First-principles data

Y2InGa3N6 (P31m) by HSE06@PBE => theoretical lowest direct bandgap 2.409 eV
AlYO₃ (P3m1, trigonal), -1% isotropic strain within the (0001) plane by HSE06@PBE => theoretical lowest direct bandgap 4.939 eV